According to HSE06+D3(BJ), a sheet of TeAsCl (P3m1) (3 layers) has a theoretical band gap of 0.00 eV.

At the PBEsol level, the neutral point defect V_Mn in Mn-Pd compound MnPd7 (Fm-3m) (32-atom cell) (remark: not the ground state) shows a density of states within about 0.4 eV of the Fermi level of 1.277 states/eV per atom, a spin polarisation near the Fermi level of 0.48 % and a largest spin moment on one atom of 4.077 μB.